DFT results

formula & symmetry & system & method & conduction-electron plasma energy [eV] \\
\hline
ZrSiP & Pnma & wavelength: 633, thickness: 10 & PBEsol, from the optical spectrum & 3.90 \\